DFT results

A C atom (bonded to 2 H and 2 F) of intact adsorbed CH2F2 on Al₂O₃ (amorphous, 7.2 surface OH per nm²) (coverage 0.90 per nm²) was studied in r2SCAN on r2SCAN+rVV10 geometries (remark: one small patch, and a learned potential made the glass; the surface is metastable, as it has a lower form; less sure, as electrons probably drifted into a level that the hole pulls down), where its Bader charge of C with the core hole (hole charge included) equals 0.19 e and its Bader electrons gained by the adsorbate upon core-hole creation (overestimates the charge transfer) equals 0.14.

Ru(tmm)(CO)3 adsorbed on Al-terminated RuAl(100) precovered with 1.9 tmm per nm² (1.61 nm² cell, tmm: trimethylenemethane) was studied in rev-vdW-DF2, where its shortest adsorbate-to-substrate C–Al bond distance equals 2.04 Å, its shortest adsorbate-to-substrate O–Al bond distance equals 2.05 Å, its longest Ru-C bond length in the adsorbate equals 2.29 Å, its longest C-C bond length in the adsorbate equals 1.50 Å and its longest C-O bond length in the adsorbate equals 1.20 Å.